Computed values

Ta3SiC [No. 63] by Eliashberg theory (on r2SCAN's linear response, with PBEsol's spin-orbit correction) -> ξ_clean (r²SCAN, incl. spin-orbit coupling correction, if any) 163 nm, λ × mean-squared phonon energy from r2SCAN (SOC correction included, if any) 605 meV², logarithmic moment ω_log of the Eliashberg spectral function at the r2SCAN level, after any spin-orbit correction 20.2 meV
Ti3TaN4 [Pm-3m], spin-orbit: if heavy by Eliashberg theory (on r2SCAN's linear response, with PBEsol's spin-orbit correction) -> ξ_clean (r²SCAN, incl. spin-orbit coupling correction, if any) 22 nm, relative spread of the superconducting gap over the Fermi surface (r2SCAN, with any SOC correction) 37 %, λ × mean-squared phonon energy from r2SCAN (SOC correction included, if any) 1288 meV²
tungsten silicide W5Si3 [No. 140], spin-orbit: if heavy by Eliashberg theory (on r2SCAN's linear response, with PBEsol's spin-orbit correction) -> ξ_clean (r²SCAN, incl. spin-orbit coupling correction, if any) 116 nm, relative spread of the superconducting gap over the Fermi surface (r2SCAN, with any SOC correction) 29 %, λ × mean-squared phonon energy from r2SCAN (SOC correction included, if any) 259 meV²
ScHf4MoTc2O [P4/mmm], spin-orbit: if heavy by Eliashberg theory (on r2SCAN's linear response, with PBEsol's spin-orbit correction) -> ξ_clean (r²SCAN, incl. spin-orbit coupling correction, if any) 77 nm, relative spread of the superconducting gap over the Fermi surface (r2SCAN, with any SOC correction) 66 %, λ × mean-squared phonon energy from r2SCAN (SOC correction included, if any) 244 meV²
Hf2CN [I41/amd], spin-orbit: if heavy by Eliashberg theory (on r2SCAN's linear response, with PBEsol's spin-orbit correction) -> ξ_clean (r²SCAN, incl. spin-orbit coupling correction, if any) 1279 nm, λ × mean-squared phonon energy from r2SCAN (SOC correction included, if any) 945 meV²
vanadium iridium silicide V6IrSi [No. 210] by Eliashberg theory (on r2SCAN's linear response, with PBEsol's spin-orbit correction) -> ξ_clean (r²SCAN, incl. spin-orbit coupling correction, if any) 68 nm, λ × mean-squared phonon energy from r2SCAN (SOC correction included, if any) 425 meV², logarithmic moment ω_log of the Eliashberg spectral function at the r2SCAN level, after any spin-orbit correction 26.4 meV
Ir-Be compound IrBe2 [No. 139], spin-orbit: if heavy by Eliashberg theory (on r2SCAN's linear response, with PBEsol's spin-orbit correction) -> ξ_clean (r²SCAN, incl. spin-orbit coupling correction, if any) 1634 nm, λ × mean-squared phonon energy from r2SCAN (SOC correction included, if any) 670 meV²
Ge3Te4 [No. 166], spin-orbit: if heavy by Eliashberg theory (on r2SCAN's linear response, with PBEsol's spin-orbit correction) -> ξ_clean (r²SCAN, incl. spin-orbit coupling correction, if any) 60 nm, relative spread of the superconducting gap over the Fermi surface (r2SCAN, with any SOC correction) 26 %, λ × mean-squared phonon energy from r2SCAN (SOC correction included, if any) 96 meV²
palladium telluride Pd2Te3 [No. 194], spin-orbit: if heavy by Eliashberg theory (on r2SCAN's linear response, with PBEsol's spin-orbit correction) -> ξ_clean (r²SCAN, incl. spin-orbit coupling correction, if any) 174 nm, relative spread of the superconducting gap over the Fermi surface (r2SCAN, with any SOC correction) 43 %, λ × mean-squared phonon energy from r2SCAN (SOC correction included, if any) 82 meV²
Pd6Te5Se [No. 189], spin-orbit: if heavy by Eliashberg theory (on r2SCAN's linear response, with PBEsol's spin-orbit correction) -> ξ_clean (r²SCAN, incl. spin-orbit coupling correction, if any) 81 nm, relative spread of the superconducting gap over the Fermi surface (r2SCAN, with any SOC correction) 30 %, λ × mean-squared phonon energy from r2SCAN (SOC correction included, if any) 96 meV²
Zr2AsTe2 [No. 166], spin-orbit: if heavy by Eliashberg theory (on r2SCAN's linear response, with PBEsol's spin-orbit correction) -> ξ_clean (r²SCAN, incl. spin-orbit coupling correction, if any) 2853 nm, λ × mean-squared phonon energy from r2SCAN (SOC correction included, if any) 115 meV²
HfNb3C3N [P4/mmm], spin-orbit: if heavy by Eliashberg theory (on r2SCAN's linear response, with PBEsol's spin-orbit correction) -> ξ_clean (r²SCAN, incl. spin-orbit coupling correction, if any) 18 nm, relative spread of the superconducting gap over the Fermi surface (r2SCAN, with any SOC correction) 44 %, λ × mean-squared phonon energy from r2SCAN (SOC correction included, if any) 1516 meV²